First-principles data

TASK predicts that Ta5Mo (C2/m) has a density of states within about 0.4 eV of the Fermi energy of 0.985 states/eV per atom. LDA predicts that a (100)-oriented film of iridium oxide (slab thickness of about 9 Å) has a vacuum work function of 6.53 eV.